Relaxed structures from a DFT study of Ru(dmbd)(CO)3 adsorbed on Ru(10-15) precovered with 11.8 H per nm²

They can include metastable forms and reference structures, such as a clean host or a free molecule. Learned potentials proposed many of the starting structures, and made any amorphous part.

A slab (C9H30O3Ru101), relaxed in rev-vdW-DF2 with the first 50 atoms held:
143
Lattice="14.2115 0 0 -6.4626 11.9131 0 0 0 27.5" pbc="T T F"
Ru 7.378 0.919 6
Ru 6.086 3.301 6
Ru 4.793 5.684 6
Ru 3.501 8.067 6
Ru 2.208 10.449 6
Ru 0.273 0.148 6.134
Ru -1.02 2.53 6.134
Ru -2.312 4.913 6.134
Ru -3.605 7.296 6.134
Ru -4.897 9.678 6.134
Ru 4.793 1.058 6.803
Ru 3.501 3.441 6.803
Ru 2.208 5.824 6.803
Ru 0.916 8.206 6.803
Ru -0.377 10.589 6.803
Ru 11.899 0.287 6.937
Ru 10.607 2.67 6.937
Ru 9.314 5.053 6.937
Ru 8.022 7.435 6.937
Ru 6.729 9.818 6.937
Ru 2.208 1.198 7.607
Ru 0.916 3.581 7.607
Ru -0.377 5.963 7.607
Ru -1.669 8.346 7.607
Ru -2.962 10.729 7.607
Ru 9.314 0.427 7.741
Ru 8.022 2.81 7.741
Ru 6.729 5.192 7.741
Ru 5.437 7.575 7.741
Ru 4.144 9.957 7.741
Ru -0.377 1.338 8.41
Ru -1.669 3.72 8.41
Ru -2.962 6.103 8.41
Ru -4.254 8.485 8.41
Ru -5.547 10.868 8.41
Ru 6.729 0.567 8.544
Ru 5.437 2.949 8.544
Ru 4.144 5.332 8.544
Ru 2.852 7.714 8.544
Ru 1.559 10.097 8.544
Ru 11.25 1.477 9.214
Ru 9.957 3.86 9.214
Ru 8.665 6.242 9.214
Ru 7.372 8.625 9.214
Ru 6.08 11.008 9.214
Ru 4.144 0.706 9.348
Ru 2.852 3.089 9.348
Ru 1.559 5.471 9.348
Ru 0.267 7.854 9.348
Ru -1.026 10.237 9.348
Ru 8.668 1.614 10.017
Ru 7.395 3.989 10.02
Ru 6.079 6.377 10.008
Ru 4.79 8.775 10.027
Ru 3.497 11.16 10.013
Ru 1.552 0.839 10.111
Ru 0.264 3.224 10.126
Ru -1.039 5.613 10.121
Ru -2.327 7.99 10.116
Ru -3.622 10.376 10.123
Ru 6.073 1.752 10.79
Ru 4.781 4.136 10.788
Ru 3.491 6.518 10.784
Ru 2.194 8.902 10.777
Ru 0.893 11.281 10.775
Ru 13.168 0.976 10.912
Ru 11.867 3.365 10.948
Ru 10.572 5.738 10.934
Ru 9.287 8.116 10.939
Ru 7.994 10.497 10.939
Ru 3.462 1.872 11.609
Ru 2.165 4.259 11.617
Ru 0.884 6.641 11.594
Ru -0.424 9.045 11.601
Ru -1.68 11.39 11.603
Ru 7.973 5.875 11.698
Ru 6.673 8.246 11.716
Ru 10.585 1.106 11.8
Ru 9.271 3.451 11.839
Ru 5.375 10.615 11.758
Ru -0.397 4.437 12.341
Ru 0.883 1.99 12.368
Ru -1.709 6.795 12.383
Ru -2.993 9.173 12.367
Ru -4.303 11.551 12.368
Ru 7.96 1.182 12.502
Ru 6.659 3.645 12.484
Ru 5.385 5.994 12.479
Ru 4.101 8.374 12.505
Ru 2.756 10.748 12.472
H 3.762 0.475 13.01
H 2.443 2.898 13.015
H -0.082 7.708 13.037
H 1.258 5.269 13.076
Ru 12.607 2.19 13.154
Ru 9.973 6.988 13.185
Ru 8.699 9.349 13.188
Ru 7.445 11.735 13.153
Ru 5.443 1.4 13.282
Ru 4.175 3.778 13.294
Ru 11.288 4.518 13.271
Ru 2.871 6.171 13.334
Ru 1.558 8.566 13.327
Ru 0.239 10.923 13.28
H 8.419 6.202 13.41
H 7.116 8.582 13.428
C 11.378 0.591 13.607
H -1.413 5.469 13.633
H -2.671 7.798 13.677
H -3.972 10.194 13.666
C 8.783 3.345 13.83
H 4.426 7.011 13.826
H 3.099 9.383 13.835
O 5.371 11.318 13.901
H -0.024 1.509 13.983
H 10.34 5.643 14.31
O 7.825 3.899 14.372
H 9.066 8.011 14.351
H 7.928 10.433 14.352
H 5.915 0.132 14.457
Ru 10.303 2.092 14.532
H 4.992 2.68 14.47
H 3.417 4.905 14.478
H 1.991 7.25 14.474
H 0.713 9.652 14.477
C 11.893 3.617 14.914
H 7.883 0.392 15.038
C 8.877 0.608 15.436
H 3.018 11.624 15.592
O -1.619 3.798 15.859
H 6.846 2.221 16.104
H 11.173 0.184 16.283
C 11.291 1.269 16.313
C 8.932 1.722 16.331
H 12.311 1.603 16.503
C 10.224 2.097 16.797
C 7.684 2.413 16.785
H 7.803 3.497 16.898
H 9.892 4.149 17.426
H 7.417 1.996 17.772
C 10.406 3.236 17.757
H 11.464 3.466 17.911
H 9.968 2.947 18.727

A slab (C9H30O3Ru101), relaxed in rev-vdW-DF2 with the first 50 atoms held:
143
Lattice="14.2115 0 0 -6.4626 11.9131 0 0 0 27.5" pbc="T T F"
Ru 7.378 0.919 6
Ru 6.086 3.301 6
Ru 4.793 5.684 6
Ru 3.501 8.067 6
Ru 2.208 10.449 6
Ru 0.273 0.148 6.134
Ru -1.02 2.53 6.134
Ru -2.312 4.913 6.134
Ru -3.605 7.296 6.134
Ru -4.897 9.678 6.134
Ru 4.793 1.058 6.803
Ru 3.501 3.441 6.803
Ru 2.208 5.824 6.803
Ru 0.916 8.206 6.803
Ru -0.377 10.589 6.803
Ru 11.899 0.287 6.937
Ru 10.607 2.67 6.937
Ru 9.314 5.053 6.937
Ru 8.022 7.435 6.937
Ru 6.729 9.818 6.937
Ru 2.208 1.198 7.607
Ru 0.916 3.581 7.607
Ru -0.377 5.963 7.607
Ru -1.669 8.346 7.607
Ru -2.962 10.729 7.607
Ru 9.314 0.427 7.741
Ru 8.022 2.81 7.741
Ru 6.729 5.192 7.741
Ru 5.437 7.575 7.741
Ru 4.144 9.957 7.741
Ru -0.377 1.338 8.41
Ru -1.669 3.72 8.41
Ru -2.962 6.103 8.41
Ru -4.254 8.485 8.41
Ru -5.547 10.868 8.41
Ru 6.729 0.567 8.544
Ru 5.437 2.949 8.544
Ru 4.144 5.332 8.544
Ru 2.852 7.714 8.544
Ru 1.559 10.097 8.544
Ru 11.25 1.477 9.214
Ru 9.957 3.86 9.214
Ru 8.665 6.242 9.214
Ru 7.372 8.625 9.214
Ru 6.08 11.008 9.214
Ru 4.144 0.706 9.348
Ru 2.852 3.089 9.348
Ru 1.559 5.471 9.348
Ru 0.267 7.854 9.348
Ru -1.026 10.237 9.348
Ru 8.669 1.617 10.017
Ru 7.375 4.001 10.018
Ru 6.077 6.38 10.006
Ru 4.785 8.77 10.01
Ru 3.489 11.148 10
Ru 1.555 0.842 10.128
Ru 0.268 3.222 10.129
Ru -1.028 5.602 10.117
Ru -2.321 7.995 10.121
Ru -3.622 10.376 10.132
Ru 6.089 1.757 10.814
Ru 4.781 4.14 10.782
Ru 3.491 6.514 10.773
Ru 2.195 8.902 10.768
Ru 0.895 11.285 10.78
Ru 11.88 3.344 10.943
Ru 10.581 5.746 10.938
Ru 7.989 10.503 10.938
Ru 13.155 0.97 10.955
Ru 9.288 8.123 10.955
Ru 3.471 1.874 11.626
Ru 2.167 4.269 11.615
Ru 0.866 6.665 11.615
Ru -0.383 9.019 11.616
Ru -1.702 11.416 11.614
Ru 10.592 1.101 11.692
Ru 9.286 3.485 11.743
Ru 7.966 5.873 11.717
Ru 6.678 8.245 11.701
Ru 5.396 10.645 11.719
Ru -1.69 6.797 12.34
Ru 0.892 2.011 12.357
Ru -0.44 4.423 12.359
Ru -2.982 9.157 12.394
Ru -4.32 11.526 12.37
Ru 7.992 1.21 12.506
Ru 6.664 3.652 12.507
Ru 5.405 6.015 12.479
Ru 4.078 8.408 12.489
Ru 2.807 10.757 12.47
H 2.581 3.014 12.945
H 3.747 0.605 13.027
H 1.224 5.348 13.039
H -1.347 9.954 13.021
Ru 11.329 4.636 13.13
Ru 8.687 9.317 13.15
H 8.269 2.964 13.18
Ru 10.014 6.926 13.193
H 4.402 10.13 13.242
Ru 7.368 11.626 13.245
Ru 5.487 1.419 13.279
Ru 12.483 2.203 13.261
Ru 4.208 3.825 13.283
Ru 2.878 6.214 13.335
Ru 1.574 8.574 13.286
Ru 0.31 10.937 13.271
H 9.874 3.701 13.414
H 8.469 6.075 13.426
H 7.139 8.433 13.383
H -2.667 7.782 13.679
H -4.009 10.194 13.681
H 4.415 7.041 13.83
H -1.401 3.905 13.98
H 6.952 0.639 14.14
H 5.653 3.114 14.142
C 0.018 1.513 14.344
H 9.084 7.977 14.307
H 10.44 5.637 14.363
H 3.451 4.969 14.472
H 2.075 7.327 14.495
H 1.113 9.843 14.469
O 1.088 2.121 14.552
C 11.14 1.593 14.743
C 6.499 10.673 14.901
O 10.006 1.71 15.062
O 6.25 9.585 15.296
Ru 12.783 0.693 15.495
H -0.998 3.263 16.682
C 12.722 2.334 16.981
H 4.669 10.805 17.101
H 1.16 2.407 17.238
C 5.097 11.804 17.212
H 11.691 2.45 17.319
H 1.433 0.657 17.395
H 10.84 0.683 17.414
C -0.656 1.276 17.455
C 6.462 11.896 17.597
C 0.805 1.493 17.73
H 8.256 10.656 17.66
H 6.718 9.766 17.776
C 7.233 10.691 18.058
H 0.957 1.612 18.816
H 7.305 10.718 19.158

A slab (C9H30O3Ru101), relaxed in rev-vdW-DF2 with the first 50 atoms held:
143
Lattice="14.2115 0 0 -6.4626 11.9131 0 0 0 27.5" pbc="T T F"
Ru 7.378 0.919 6
Ru 6.086 3.301 6
Ru 4.793 5.684 6
Ru 3.501 8.067 6
Ru 2.208 10.449 6
Ru 0.273 0.148 6.134
Ru -1.02 2.53 6.134
Ru -2.312 4.913 6.134
Ru -3.605 7.296 6.134
Ru -4.897 9.678 6.134
Ru 4.793 1.058 6.803
Ru 3.501 3.441 6.803
Ru 2.208 5.824 6.803
Ru 0.916 8.206 6.803
Ru -0.377 10.589 6.803
Ru 11.899 0.287 6.937
Ru 10.607 2.67 6.937
Ru 9.314 5.053 6.937
Ru 8.022 7.435 6.937
Ru 6.729 9.818 6.937
Ru 2.208 1.198 7.607
Ru 0.916 3.581 7.607
Ru -0.377 5.963 7.607
Ru -1.669 8.346 7.607
Ru -2.962 10.729 7.607
Ru 9.314 0.427 7.741
Ru 8.022 2.81 7.741
Ru 6.729 5.192 7.741
Ru 5.437 7.575 7.741
Ru 4.144 9.957 7.741
Ru -0.377 1.338 8.41
Ru -1.669 3.72 8.41
Ru -2.962 6.103 8.41
Ru -4.254 8.485 8.41
Ru -5.547 10.868 8.41
Ru 6.729 0.567 8.544
Ru 5.437 2.949 8.544
Ru 4.144 5.332 8.544
Ru 2.852 7.714 8.544
Ru 1.559 10.097 8.544
Ru 11.25 1.477 9.214
Ru 9.957 3.86 9.214
Ru 8.665 6.242 9.214
Ru 7.372 8.625 9.214
Ru 6.08 11.008 9.214
Ru 4.144 0.706 9.348
Ru 2.852 3.089 9.348
Ru 1.559 5.471 9.348
Ru 0.267 7.854 9.348
Ru -1.026 10.237 9.348
Ru 8.665 1.622 10.014
Ru 7.393 3.994 10.014
Ru 6.08 6.378 10.018
Ru 4.793 8.763 10.025
Ru 3.491 11.155 10.008
Ru 1.552 0.843 10.112
Ru 0.265 3.226 10.127
Ru -1.039 5.614 10.109
Ru -2.326 7.988 10.106
Ru -3.616 10.377 10.112
Ru 6.063 1.749 10.783
Ru 4.77 4.134 10.775
Ru 3.483 6.517 10.772
Ru 2.185 8.903 10.77
Ru 0.889 11.285 10.774
Ru 11.871 3.369 10.95
Ru 9.29 8.11 10.943
Ru 7.99 10.501 10.943
Ru 13.175 0.979 10.955
Ru 10.58 5.724 10.957
Ru 3.495 1.871 11.603
Ru 2.173 4.292 11.606
Ru 0.897 6.617 11.595
Ru -0.413 9.044 11.596
Ru -1.671 11.428 11.624
Ru 7.982 5.869 11.701
Ru 5.355 10.613 11.724
Ru 10.593 1.111 11.751
Ru 6.68 8.257 11.753
Ru 9.286 3.46 11.853
Ru -0.353 4.444 12.346
Ru 0.929 2.033 12.364
Ru -1.697 6.816 12.364
Ru -2.997 9.18 12.362
Ru -4.286 11.532 12.362
Ru 7.953 1.2 12.513
Ru 6.638 3.64 12.48
Ru 5.332 5.995 12.485
Ru 4.071 8.34 12.499
Ru 2.752 10.757 12.478
H 2.481 2.875 13.028
H -0.084 7.706 13.037
H -2.671 10.893 13.112
Ru 12.569 2.141 13.23
Ru 9.956 7.017 13.174
Ru 8.761 9.367 13.162
Ru 5.442 1.409 13.289
Ru 4.152 3.795 13.291
Ru 2.846 6.156 13.298
H 5.65 7.681 13.255
Ru 1.563 8.546 13.323
Ru 0.257 10.941 13.286
Ru 7.487 11.74 13.263
Ru 11.33 4.529 13.366
H 8.386 6.256 13.412
H 7.189 8.678 13.44
C 11.381 0.533 13.521
H -0.09 3.125 13.609
H -1.312 5.515 13.553
H 1.252 0.565 13.707
H -2.665 7.791 13.674
C 8.522 3.163 13.79
H 3.105 9.333 13.846
O 5.408 11.264 13.828
H 10.124 5.526 14.171
Ru 10.058 1.947 14.335
H 13.529 1.172 14.387
O 7.684 3.832 14.412
H 9.121 8.073 14.37
H 7.984 10.422 14.387
H 5.949 0.134 14.463
H 4.851 2.643 14.477
H 3.512 4.972 14.486
H 1.993 7.236 14.47
H 0.718 9.648 14.463
C -2.229 4.577 15.118
H 1.907 11.579 15.223
C 9.225 0.259 15.556
H 3.633 11.567 15.816
H 6.787 1.3 15.985
O -1.728 4.767 16.148
C 8.92 1.475 16.231
C 11.304 1.835 16.196
H 11.532 0.772 16.294
H 12.17 2.473 16.352
C 7.516 1.822 16.618
C 10.019 2.331 16.563
H 7.306 2.896 16.578
H 9.125 4.308 16.716
C 9.773 3.626 17.288
H 10.706 4.141 17.526
H 7.359 1.479 17.655
H 9.254 3.409 18.236

A slab (C9H30O3Ru101), relaxed in rev-vdW-DF2 with the first 50 atoms held:
143
Lattice="14.2115 0 0 -6.4626 11.9131 0 0 0 27.5" pbc="T T F"
Ru 7.378 0.919 6
Ru 6.086 3.301 6
Ru 4.793 5.684 6
Ru 3.501 8.067 6
Ru 2.208 10.449 6
Ru 0.273 0.148 6.134
Ru -1.02 2.53 6.134
Ru -2.312 4.913 6.134
Ru -3.605 7.296 6.134
Ru -4.897 9.678 6.134
Ru 4.793 1.058 6.803
Ru 3.501 3.441 6.803
Ru 2.208 5.824 6.803
Ru 0.916 8.206 6.803
Ru -0.377 10.589 6.803
Ru 11.899 0.287 6.937
Ru 10.607 2.67 6.937
Ru 9.314 5.053 6.937
Ru 8.022 7.435 6.937
Ru 6.729 9.818 6.937
Ru 2.208 1.198 7.607
Ru 0.916 3.581 7.607
Ru -0.377 5.963 7.607
Ru -1.669 8.346 7.607
Ru -2.962 10.729 7.607
Ru 9.314 0.427 7.741
Ru 8.022 2.81 7.741
Ru 6.729 5.192 7.741
Ru 5.437 7.575 7.741
Ru 4.144 9.957 7.741
Ru -0.377 1.338 8.41
Ru -1.669 3.72 8.41
Ru -2.962 6.103 8.41
Ru -4.254 8.485 8.41
Ru -5.547 10.868 8.41
Ru 6.729 0.567 8.544
Ru 5.437 2.949 8.544
Ru 4.144 5.332 8.544
Ru 2.852 7.714 8.544
Ru 1.559 10.097 8.544
Ru 11.25 1.477 9.214
Ru 9.957 3.86 9.214
Ru 8.665 6.242 9.214
Ru 7.372 8.625 9.214
Ru 6.08 11.008 9.214
Ru 4.144 0.706 9.348
Ru 2.852 3.089 9.348
Ru 1.559 5.471 9.348
Ru 0.267 7.854 9.348
Ru -1.026 10.237 9.348
Ru 8.661 1.615 10.009
Ru 7.379 3.997 10.026
Ru 6.076 6.382 10.024
Ru 4.79 8.762 10.023
Ru 3.485 11.161 10.011
Ru 1.558 0.846 10.11
Ru 0.272 3.228 10.121
Ru -1.034 5.613 10.111
Ru -2.322 7.989 10.105
Ru -3.612 10.38 10.113
Ru 6.068 1.746 10.774
Ru 4.776 4.136 10.775
Ru 3.474 6.515 10.756
Ru 2.185 8.906 10.771
Ru 0.892 11.277 10.755
Ru 11.879 3.367 10.947
Ru 7.994 10.5 10.947
Ru 13.18 0.979 10.963
Ru 10.581 5.73 10.953
Ru 9.292 8.11 10.954
Ru 3.488 1.891 11.607
Ru 2.183 4.274 11.604
Ru 0.898 6.621 11.593
Ru -0.411 9.046 11.601
Ru -1.662 11.431 11.623
Ru 9.307 3.478 11.74
Ru 7.986 5.878 11.731
Ru 5.357 10.617 11.715
Ru 10.596 1.124 11.772
Ru 6.679 8.275 11.751
Ru 0.935 2.039 12.338
Ru -0.332 4.428 12.348
Ru -1.684 6.816 12.364
Ru -2.984 9.189 12.358
Ru -4.27 11.548 12.355
Ru 6.621 3.609 12.522
Ru 5.295 5.989 12.525
Ru 4.068 8.341 12.494
Ru 2.746 10.762 12.478
Ru 7.99 1.241 12.552
H -0.082 7.704 13.044
H 6.912 5.382 13.141
H -2.657 10.897 13.114
Ru 12.586 2.152 13.24
Ru 9.995 7.033 13.179
Ru 8.773 9.376 13.164
Ru 5.408 1.407 13.287
Ru 4.104 3.777 13.286
Ru 11.296 4.515 13.327
Ru 2.831 6.13 13.296
H 5.638 7.673 13.256
Ru 1.563 8.551 13.324
Ru 0.261 10.957 13.287
Ru 7.513 11.753 13.265
H 8.439 6.322 13.42
H 7.191 8.693 13.434
C 11.404 0.516 13.516
H -1.326 5.475 13.528
H -0.082 3.15 13.631
H 1.277 0.577 13.707
H -2.63 7.797 13.685
H 3.111 9.315 13.848
O 5.456 11.245 13.798
C 8.334 2.616 14.01
H 10.017 5.449 14.07
H 13.558 1.186 14.385
H 9.143 8.073 14.369
H 8.011 10.443 14.394
H 5.995 0.169 14.473
Ru 10.141 1.835 14.463
H 4.666 2.552 14.476
H 3.293 4.855 14.48
H 2.002 7.238 14.462
H 0.717 9.665 14.459
O 7.606 3.441 14.561
C -2.376 4.619 15.114
H 2.244 11.348 15.285
C 9.518 0.074 15.641
H 3.975 11.441 15.864
H 7.019 0.849 16.21
O -1.946 4.863 16.165
H 11.809 0.79 16.311
C 11.471 1.827 16.254
C 9.131 1.231 16.382
H 12.272 2.549 16.403
C 10.159 2.175 16.699
C 7.714 1.432 16.828
H 7.398 2.481 16.82
H 9.087 4.052 16.934
C 9.822 3.426 17.462
H 10.711 4.026 17.67
H 7.631 1.058 17.863
H 9.37 3.142 18.427

A slab (C9H30O3Ru101), relaxed in rev-vdW-DF2 with the first 50 atoms held:
143
Lattice="14.2115 0 0 -6.4626 11.9131 0 0 0 27.5" pbc="T T F"
Ru 7.378 0.919 6
Ru 6.086 3.301 6
Ru 4.793 5.684 6
Ru 3.501 8.067 6
Ru 2.208 10.449 6
Ru 0.273 0.148 6.134
Ru -1.02 2.53 6.134
Ru -2.312 4.913 6.134
Ru -3.605 7.296 6.134
Ru -4.897 9.678 6.134
Ru 4.793 1.058 6.803
Ru 3.501 3.441 6.803
Ru 2.208 5.824 6.803
Ru 0.916 8.206 6.803
Ru -0.377 10.589 6.803
Ru 11.899 0.287 6.937
Ru 10.607 2.67 6.937
Ru 9.314 5.053 6.937
Ru 8.022 7.435 6.937
Ru 6.729 9.818 6.937
Ru 2.208 1.198 7.607
Ru 0.916 3.581 7.607
Ru -0.377 5.963 7.607
Ru -1.669 8.346 7.607
Ru -2.962 10.729 7.607
Ru 9.314 0.427 7.741
Ru 8.022 2.81 7.741
Ru 6.729 5.192 7.741
Ru 5.437 7.575 7.741
Ru 4.144 9.957 7.741
Ru -0.377 1.338 8.41
Ru -1.669 3.72 8.41
Ru -2.962 6.103 8.41
Ru -4.254 8.485 8.41
Ru -5.547 10.868 8.41
Ru 6.729 0.567 8.544
Ru 5.437 2.949 8.544
Ru 4.144 5.332 8.544
Ru 2.852 7.714 8.544
Ru 1.559 10.097 8.544
Ru 11.25 1.477 9.214
Ru 9.957 3.86 9.214
Ru 8.665 6.242 9.214
Ru 7.372 8.625 9.214
Ru 6.08 11.008 9.214
Ru 4.144 0.706 9.348
Ru 2.852 3.089 9.348
Ru 1.559 5.471 9.348
Ru 0.267 7.854 9.348
Ru -1.026 10.237 9.348
Ru 8.667 1.618 10.019
Ru 7.371 4.002 10.021
Ru 6.08 6.38 10.02
Ru 4.789 8.766 10.019
Ru 3.495 11.148 10.021
Ru 1.564 0.846 10.119
Ru 0.27 3.23 10.119
Ru -1.024 5.616 10.117
Ru -2.319 7.992 10.111
Ru -3.604 10.373 10.117
Ru 6.066 1.75 10.766
Ru 4.772 4.132 10.767
Ru 3.481 6.516 10.767
Ru 2.189 8.898 10.77
Ru 0.896 11.279 10.769
Ru 11.879 3.36 10.948
Ru 10.58 5.739 10.939
Ru 9.286 8.125 10.939
Ru 8 10.512 10.949
Ru 13.173 0.979 10.951
Ru 3.486 1.894 11.62
Ru 2.195 4.275 11.619
Ru 0.907 6.655 11.62
Ru -0.379 9.047 11.635
Ru -1.683 11.431 11.621
Ru 10.584 1.119 11.731
Ru 9.284 3.499 11.732
Ru 8.001 5.882 11.724
Ru 6.703 8.257 11.731
Ru 5.418 10.647 11.725
Ru 0.887 2.025 12.378
Ru -0.397 4.413 12.377
Ru -1.728 6.77 12.376
Ru -3.021 9.16 12.375
Ru -4.274 11.558 12.378
Ru 7.963 1.236 12.51
Ru 6.665 3.619 12.511
Ru 5.376 5.998 12.512
Ru 4.084 8.381 12.513
Ru 2.795 10.772 12.514
Ru 12.567 2.196 13.148
Ru 11.271 4.588 13.144
Ru 9.984 6.961 13.147
H -1.377 8.502 13.096
Ru 8.7 9.327 13.143
Ru 7.398 11.723 13.149
H 9.591 0.596 13.238
H 8.292 2.959 13.246
H 6.998 5.339 13.243
H 5.72 7.716 13.241
H 4.429 10.114 13.212
Ru 5.443 1.41 13.285
Ru 4.148 3.793 13.284
Ru 2.858 6.172 13.285
Ru 1.589 8.557 13.29
Ru 0.286 10.963 13.292
H 1.288 0.687 13.641
H -0.019 3.079 13.645
H -1.344 5.462 13.67
H -3.911 10.192 13.67
H 12.625 0.686 14.142
H 7.47 10.212 14.143
H 11.36 3.079 14.164
H 10.101 5.479 14.192
H 8.808 7.862 14.197
H 6.057 0.215 14.485
H 4.737 2.568 14.469
H 3.448 4.956 14.474
H 2.169 7.331 14.477
H 0.956 9.767 14.465
H 4.451 11.311 15.144
H 5.331 9.549 15.17
C 5.16 9.065 16.134
C 3.952 11.491 16.097
H 10.01 0.589 16.198
H 5.722 8.136 16.265
O 0.129 0.061 16.74
H 2.576 7.454 16.817
C 3.88 9.151 16.788
H 1.102 10.433 16.76
C 3.241 10.434 16.769
C 6.902 11.477 17.106
C 1.925 10.698 17.446
C 3.289 7.959 17.49
H 4.072 7.231 17.74
Ru 5.265 10.654 17.679
H 1.821 11.766 17.684
H 2.752 8.223 18.41
H 1.792 10.12 18.368
C 11.213 0.054 18.978
C 6.002 9.478 19.002
O 10.874 0.852 19.74
O 6.438 8.737 19.772

A slab (C9H30O3Ru101), relaxed in rev-vdW-DF2 with the first 50 atoms held:
143
Lattice="14.2115 0 0 -6.4626 11.9131 0 0 0 27.5" pbc="T T F"
Ru 7.378 0.919 6
Ru 6.086 3.301 6
Ru 4.793 5.684 6
Ru 3.501 8.067 6
Ru 2.208 10.449 6
Ru 0.273 0.148 6.134
Ru -1.02 2.53 6.134
Ru -2.312 4.913 6.134
Ru -3.605 7.296 6.134
Ru -4.897 9.678 6.134
Ru 4.793 1.058 6.803
Ru 3.501 3.441 6.803
Ru 2.208 5.824 6.803
Ru 0.916 8.206 6.803
Ru -0.377 10.589 6.803
Ru 11.899 0.287 6.937
Ru 10.607 2.67 6.937
Ru 9.314 5.053 6.937
Ru 8.022 7.435 6.937
Ru 6.729 9.818 6.937
Ru 2.208 1.198 7.607
Ru 0.916 3.581 7.607
Ru -0.377 5.963 7.607
Ru -1.669 8.346 7.607
Ru -2.962 10.729 7.607
Ru 9.314 0.427 7.741
Ru 8.022 2.81 7.741
Ru 6.729 5.192 7.741
Ru 5.437 7.575 7.741
Ru 4.144 9.957 7.741
Ru -0.377 1.338 8.41
Ru -1.669 3.72 8.41
Ru -2.962 6.103 8.41
Ru -4.254 8.485 8.41
Ru -5.547 10.868 8.41
Ru 6.729 0.567 8.544
Ru 5.437 2.949 8.544
Ru 4.144 5.332 8.544
Ru 2.852 7.714 8.544
Ru 1.559 10.097 8.544
Ru 11.25 1.477 9.214
Ru 9.957 3.86 9.214
Ru 8.665 6.242 9.214
Ru 7.372 8.625 9.214
Ru 6.08 11.008 9.214
Ru 4.144 0.706 9.348
Ru 2.852 3.089 9.348
Ru 1.559 5.471 9.348
Ru 0.267 7.854 9.348
Ru -1.026 10.237 9.348
Ru 8.653 1.619 10.013
Ru 7.378 4.016 10.018
Ru 6.088 6.386 10.019
Ru 4.784 8.773 10.009
Ru 3.491 11.148 10.022
Ru 1.553 0.85 10.117
Ru 0.254 3.223 10.122
Ru -1.034 5.61 10.123
Ru -2.327 7.98 10.109
Ru -3.609 10.362 10.124
Ru 6.066 1.752 10.783
Ru 4.783 4.14 10.796
Ru 3.486 6.517 10.784
Ru 2.194 8.901 10.785
Ru 0.907 11.288 10.779
Ru 11.879 3.354 10.937
Ru 9.288 8.1 10.936
Ru 8.001 10.508 10.939
Ru 13.179 0.963 10.962
Ru 10.574 5.741 10.966
Ru 3.476 1.895 11.598
Ru 2.189 4.269 11.609
Ru 0.881 6.636 11.608
Ru -0.425 9.038 11.599
Ru -1.696 11.415 11.614
Ru 10.546 1.116 11.738
Ru 9.28 3.487 11.701
Ru 6.674 8.299 11.707
Ru 5.419 10.651 11.702
Ru 7.984 5.886 11.838
Ru -1.711 6.771 12.339
Ru 0.893 1.989 12.406
Ru -0.42 4.437 12.373
Ru -2.976 9.136 12.366
Ru -4.293 11.579 12.389
Ru 7.956 1.227 12.485
Ru 6.693 3.586 12.493
Ru 5.375 6.047 12.5
Ru 4.109 8.392 12.484
Ru 2.801 10.77 12.55
H 3.779 0.487 13.02
H 2.471 2.928 13.022
H 1.163 5.301 13.019
H -0.023 7.63 13.027
H -1.394 9.99 13.027
Ru 11.324 4.574 13.143
Ru 8.709 9.363 13.091
Ru 12.601 2.251 13.179
H 4.493 10.201 13.192
Ru 7.365 11.704 13.191
H 9.51 0.542 13.269
Ru 5.458 1.417 13.296
Ru 4.167 3.812 13.289
Ru 2.886 6.191 13.289
Ru 10.018 6.969 13.256
Ru 1.563 8.578 13.34
Ru 0.268 10.96 13.301
H 11.103 1.453 13.434
H 9.77 3.666 13.382
H -3.902 10.185 13.625
H 1.27 0.657 13.68
H -0.096 3.075 13.702
C 7.506 5.33 13.856
Ru 7.247 7.292 14.13
H 2.703 9.618 14.087
H 12.885 0.924 14.282
H 11.719 3.166 14.349
C 7.151 9.324 14.363
H 6.231 0.315 14.489
H 4.994 2.714 14.458
O 7.512 4.264 14.463
H 3.67 5.066 14.468
H 2.233 7.385 14.487
H 0.634 9.608 14.463
O 6.655 10.28 14.927
C 10.58 5.699 15.027
H -1.371 7.07 15.114
H -2.664 5.168 15.194
C 5.725 7.133 15.259
H -2.023 8.713 15.254
H 9.729 5.131 15.407
C -3.516 7.109 15.364
C -2.139 7.681 15.614
C 9.541 7.809 15.848
H -3.789 9.817 15.79
O 4.932 7.114 16.099
C 8.28 7.175 16.12
H 8.295 6.099 16.319
C -4.492 9.209 16.371
H 8.764 9.742 16.453
H -1.919 7.674 16.697
H 7.668 7.723 16.842
H -4.079 9.121 17.394
